Q: What does r2SCAN molecular dynamics give for the recoil ejection of Mo from the surface of bare (211) face of Mo (kick along the outward normal to the Mo atom, which has 12 Mo-Mo bonds to the surface and lies 1.05 Å below the highest atom, 0.97 nm² cell at 0 K) (remark: not checked against measurements)?
A: The estimated outward kinetic energy E<sub>k</sub> retained by the molybdenum atom after ejection by a recoil of 9.333 eV is 0.43 eV and the estimated outward kinetic energy E<sub>k</sub> retained by the molybdenum atom after ejection by a recoil of 11.99 eV is 3.18 eV.